r2SCAN-D4//ωB97X-D3(BJ) gives the gas-phase dissociative ionization e⁻ + Zr(CH2SiMe3)Cl3 → ZrCl3 + CH2SiMe3⁺ (rearranged) + 2 e⁻ (remark: not checked against measurements) a thermochemical onset at 0 K of 9.57 eV.
r2SCAN-D4/SMD//B3LYP-D4 with 12 explicit outer waters predicts that the ligand exchange [WO(O2)2(OH)2]²⁻ + H2O2 → [WO(O2)3]²⁻ + 2 H2O in water (ligand, in any protonation state: peroxide) (remark: not checked against measurements, and ωB97M-V/SMD's mean absolute error on binding constants is 1.8 log units) has a log K at 25 °C of 4.9.
r2SCAN+rVV10 gives a free-standing (001) film of 6 cation layers cut from tetragonal (P42/nmc) HfO2 (indexed on a 3.6 × 3.6 × 5.2 Å cell, with 1 H2O taken up on each face per 25 Å² cell) (remark: not checked against measurements; the film left that phase as it relaxed, and what it became depends on the search) an average bond length d_avg in cation layer 1 from the surface (mean of both sides of the slab) of 2.105 Å, an average bond length d_avg in cation layer 2 from the surface (mean of both sides of the slab) of 2.127 Å and an average bond length d_avg in cation layer 3 from the surface (mean of both sides of the slab) of 2.131 Å.
LAK on r2SCAN geometries predicts that a Zn atom (neighbours O at 1.88, 1.92, 1.96 and 2.02 Å; H at 1.98 Å; nearest metal Zn at 3.04 Å; 1.98 Å from the defect) at interstitial H (charge 0; as H on metal; nearest metals Zn at 2.0 Å, Ga at 2.3 Å, Ga at 2.5 Å, Zn at 2.6 Å and Zn at 2.7 Å) in glassy InGaZnO4 (remark: a learned potential made the glass; the structure isn't a minimum in HSE06; the isotropic part lacks core polarization; this form is never the stable one in HSE06) has a ⁶⁷Zn Fermi contact coupling constant of -49.6 MHz, a smallest-magnitude ⁶⁷Zn A-tensor principal component of -38.6 MHz, a ⁶⁷Zn hyperfine coupling Ayy (intermediate-magnitude principal value) of -48.8 MHz and a largest-magnitude principal value of the ⁶⁷Zn hyperfine tensor of -61.3 MHz.
harmonic transition-state theory on rev-vdW-DF2 predicts that SiH3OH(ads) → SiH2OH(ads) + H(ads) on the Mo(321) surface (remark: this method missed its lab check on barriers; it probably has a faster way to split) has a log10(kf/s⁻¹) at 200 °C of 13.0, a log10(kf/s⁻¹) at 300 °C of 13.1, a log10(kf/s⁻¹) at 400 °C of 13.1, a log10(k_rev/s⁻¹) at 300 °C, per site at unit coverages of 3.1 and a log10 of the reactive sticking coefficient at 300 °C of 0.0.
HSE06-D3(BJ)//r2SCAN+rVV10 predicts that the reaction [C6H6N]* + HfCl4 → Cl* + [C6H6N]HfCl3* at a full inhibitor layer of aniline (bound by aniline + OH* → C6H6N* + H2O; 3.6 per nm²), less one molecule per cell, on wurtzite CoO(0001) with 5.7 bridging OH per nm² (a model of cobalt's native oxide) (1.40 nm² cell) (remark: not checked against measurements) has an energy change of reaction from isolated reactants to adsorbed products of -2.50 eV and a reaction energy to the fully separated products, referenced to the separated reactants of -0.44 eV.
PBE0-D3(BJ)//ωB97X-D3(BJ) predicts that the gas-phase EI fragmentation pathway HfCl(NH2) + e⁻ → [HfCl]⁺ + NH2 + 2e⁻ (remark: not checked against measurements; the spin-orbit correction may lower a closed shell slightly too much) has a thermochemical onset at 0 K of 11.44 eV.
ωB97M-V//ωB97X-D3(BJ) predicts that the gas-phase dissociative ionization e⁻ + HfCp(OMe) → Hf(OMe)⁺ + Cp + 2 e⁻ (remark: not checked against measurements; spin-contaminated) has a thermochemical onset at 0 K of 10.42 eV.
r2SCAN+rVV10 gives a surface O atom (bonded to Si, and to Hf of the adsorbate; 0.2 Å above the adsorbate-free surface's top heavy atom) beside reacted Hf(NEt2)4 (turned into C16H41HfN4 (with H from the slab, on O)) on α-cristobalite SiO2(101) slab with single (Q3) silanols at a coverage of 4.9 nm⁻² (adsorbate coverage of 0.61 per nm²) (remark: other products may be lower) an oxygen–silicon bond length of 1.58 Å and a surface–adsorbate O–Hf bond length of 2.12 Å.
HSE06 on r2SCAN+rVV10 geometries gives a free-standing (110) film of 6 cation layers cut from tetragonal (P42/nmc) ZrO2 (indexed on a 3.6 × 3.6 × 5.2 Å cell, with 1 NH3 taken up on each face per 26 Å² cell) (remark: not checked against measurements) an energy of the parent bulk crystal relative to the bulk monoclinic (P21/c) phase of 95.3 meV per cation.
r2SCAN+rVV10 gives GaN, layered hexagonal, buckling suppressed by constraint, Lu dopant on 8.33% of cation sites (unstressed, disorder represented by a single Ga44Lu4N48 quasirandom cell) (remark: not checked against measurements) a cell length a of 3.355 Å and a unit-cell edge c of 4.685 Å.
rev-vdW-DF2 gives solid Ga(PMe3)ClH2 (molecular solid, SG P21, 2 f.u./primitive cell) (remark: this method missed its lab check on differences between like compounds; this functional's sublimation energies depend on the pseudopotentials) a static-lattice sublimation energy of 93.7 kJ mol⁻¹, an enthalpy of sublimation at 298 K of 88.7 kJ mol⁻¹, a cohesive energy of the crystal relative to unrelaxed molecules of 109.1 kJ mol⁻¹ and an energy change on relaxing an isolated molecule from its crystal geometry of -15.4 kJ mol⁻¹.
GGA-PBEsol gives a Si self-interstitial in dinickel silicide [No. 62] (remark: not checked against measurements; its lowest form is Si on Ni's site plus Ni interstitial) an effective defect formation energy in the stoichiometric compound at 300 °C of 4.20 eV and a binding energy (positive = bound) for Si on Ni's site and Ni interstitial of 1.45 eV.
ωB97M-V/SMD//B3LYP-D4 gives Si–O bond cleavage in Si(OSiH3)3-OSiH3 (a cluster model of SiO2) by H3PO4 in aqueous solution (microsolvated by 3 extra waters, 1 mol/L etchant, associative route, not the most favorable path found) (remark: this method missed its lab check) an effective activation Gibbs energy at 25 °C (maximum rise above the lowest preceding minimum, reactants included) of 87.5 kJ mol⁻¹.
optB88-vdW//rev-vdW-DF2 gives CNH(ads) → NH(ads) + C(ads) on Si-terminated NiSi2(111) (remark: the same calculation in rev-vdW-DF2 missed its lab check; the surface itself rearranges) an activation energy (Ea) relative to the adsorbed reactant state of 1.59 eV.
rev-vdW-DF2 gives subsurface interstitial F under the Al-terminated γ-TiAl(110) surface (indices of the four-atom cell, 1.5 F atoms/nm², most stable site up to 2.15 Å deep) a height of F relative to the top atomic plane of the clean surface of -2.71 Å, a distance from the fluorine atom to its nearest aluminum neighbor of 1.87 Å, a distance from the fluorine atom to its nearest titanium neighbor of 2.16 Å and a net charge on fluorine (Bader partitioning) of -1.00 e.
r2SCAN on r2SCAN+rVV10 geometries predicts that a Cl atom (in BCl2; bonded to B; one of 2 alike) of the adsorbed product of the step Si-H* + BCl3 → Si-BCl2* + HCl on H–Si(100)(2×1) with one Si–H bond per dimer atom (adsorbate coverage of 0.85 per nm²) (remark: the product may have lower forms) has an atoms-in-molecules (AIM) charge on Cl in the ground state of -0.70 e, a Q_Bader of Cl (final state, incl. core-hole charge) of 0.01 e and a screening electrons gained by the adsorbate with the core hole (Bader count, which overstates charge transfer) of 0.38.
HSE predicts that a Co-for-B substitution in cubic boron monoarsenide [No. 216] (remark: this method missed its lab check on levels) has a full width at half maximum of the emission band at 300 K for electron capture at charge 0 of 0.23 eV.
r²SCAN predicts that a Cd-for-Si substitution in β-trisilicon tetranitride (lowest-energy structure taken separately for each charge) (remark: the spin is unsure; not checked against measurements) has an ε(-/0) − Ev of 0.36 eV, a pressure coefficient of the energy separation from the VBM up to the (0/-1) level of 2 meV/GPa and a linear pressure coefficient of E_CBM − ε(0/-1) of 12 meV/GPa.
HSE gives a F interstitial defect in dysprosium(III) oxide [No. 206] (remark: a lower state may be missing; this method missed its lab check on levels) a ZPL energy for electron capture by the 0 charge state of 4.96 eV, a dFC (electron capture, initial charge state 0) of 1.21 eV, a mean phonon energy ħω for electron capture at q = 0 of 46 meV, a lower bound to the Huang-Rhys S factor for electron capture at a centre in charge state 0 of 26.2, a classical barrier for nonradiative electron capture in the 0 charge state of 2.92 eV and an emission peak energy for radiative electron capture in charge state 0 of 3.76 eV.
DFT-LDA predicts that polar orthorhombic (Pca21) Hf0.5Zr0.5O2 with Sc on 6.25% of the cation sites and compensating vacancies on 1.56% of the O sites (zero stress, single Hf15Zr15Sc2O63 SQS, single domain, axis 1 ∥ long axis, axis 3 ∥ P (fluorite reference)) (remark: not checked against measurements) has a C44 of 84 GPa, a C55 of 89 GPa and a C66 of 124 GPa.
ωB97M-V//ωB97X-D3(BJ) gives the gas-phase dissociation Nb(OEt)3⁻ → Nb(OEt)2 + OEt⁻ (remark: not checked against measurements; the ion is at best metastable) an energy of dissociation at 0 K of 2.65 eV.
r²SCAN gives Ru on Si's site in MoSi2 [I4/mmm] a defect relaxation volume (225-site supercell) of 5.2 Å^3, a nearest defect atom–Mo distance of 2.48 Å, an off-centre displacement of the Ru defect atom from its site of 0.22 Å and a Bader charge of the Ru defect atom of -0.50 e.
optB88-vdW//rev-vdW-DF2 gives CH3CHOH coadsorbed with EtCp on Ru(0001) (EtCp preadsorbed at 1.9 nm⁻²) (1.59 nm² of surface per periodic cell) (remark: the same calculation in rev-vdW-DF2 missed its lab check on clean surfaces) a formation energy w.r.t. CH4(g) + H2O(g) + H2(g) of 1.36 eV.
r2SCAN+rVV10 predicts that a shorted capacitor of wurtzite Zn0.67Mg0.33O (0001) between N-ended TaN(111) electrodes (8 cation planes thick, ordered alloy with zigzag chains of the rarer cation, rock-salt TaN strained to fit the film, abrupt single-domain model, at the interface that the polarization points toward) (remark: not checked against measurements; an electrode reconstructed) has an interfacial Zn–Ta contact density (Zn in the film, Ta in the electrode) of 7.3 per nm², a shortest Zn(film)–Ta(electrode) distance of 3.33 Å, an average Zn(film)–Ta(electrode) bond length of 3.38 Å, an interfacial Mg–Ta contact density (Mg in the film, Ta in the electrode) of 11.0 per nm², a shortest Mg(film)–Ta(electrode) distance of 3.43 Å and an average Mg(film)–Ta(electrode) bond length of 3.58 Å.
r²SCAN predicts that a B-for-Mg substitution in rocksalt magnesia (neutral charge state, spin S = 1/2, off-site relaxation of boron) has an on-site force constant of B along the softest direction of 17.2 eV/Å², an intermediate principal on-site spring constant k_mid of boron of 17.2 eV/Å² and a largest eigenvalue of the on-site force-constant matrix of B of 19.0 eV/Å².
ωB97M-V/C-PCM//B3LYP-D4 gives the aqueous cleavage of the Si-O bond of Si(OSiH3)2F-OSiH3 (a cluster model of SiO2) by water (helped by NH4⁺) (1 M etchant, 3 more waters treated explicitly, associative channel) (remark: this method missed its lab check; in ωB97M-V/SMD it lies below a neighboring minimum, so is no barrier from that side) a relative free energy of the second transition structure (H transfer) at 25 °C, with the sum of the isolated reactants set to zero of 72.5 kJ mol⁻¹, a ΔG(separated reactants → H-transfer TS3) at 25 °C of 75.8 kJ mol⁻¹ and a Gibbs free energy of the fourth transition state (Si-O bond cleavage) relative to the separated reactants at 25 °C of 70.2 kJ mol⁻¹.
CCSD(T)//ωB97X-D3(BJ) gives Cl⁻ formation from gaseous SiClBr2 by electron-induced ion-pair dissociation, leaving SiBr2⁺ (remark: not checked against measurements) a thermochemical onset at 0 K of 8.54 eV.
DD-RSH-CAM gives Al on Zr's site in HfZrO4 [Cmmm] (remark: this method missed its lab check on levels) a full width at half maximum of the emission band at 300 K for electron capture at charge 0 of 0.81 eV.
r2SCAN on r2SCAN+rVV10 geometries gives the reaction Si-O + H2O → Si-OH + H-O of one molecule with one Si-O bond in Zn2SiO4 with an amorphous structure (for one 1.6 Å Si–O bond chosen for a low-energy transition state, attacked Si bonded to 4 O, leaving O bonded to 1 Si and 1 Zn with a bond angle of 109°) (remark: the same calculation in r2SCAN+rVV10 missed its lab check on reaction energies; a learned potential made the glass; other bonds change too; the search is unsure in glasses with a metal) a ΔEr with respect to the isolated gas molecule and the empty glass host (exothermic if < 0) of -0.53 eV.
ωB97M-V//ωB97X-D3(BJ) gives gaseous PhCHO (name: benzaldehyde) an IE_v of 9.61 eV, an AIE of 9.37 eV and an adiabatic electron affinity of 0.36 eV.
r2SCAN-D4//ωB97X-D3(BJ) predicts that gaseous VMe2 (name: dimethylvanadium) (remark: not checked against measurements) has an IE_v of 7.41 eV, an adiabatic ionization potential with rearrangement of the cation of 6.69 eV, an EA_v of 0.55 eV, an adiabatic electron affinity of 0.69 eV and an anion vertical electron detachment energy (VEDE) of 0.80 eV.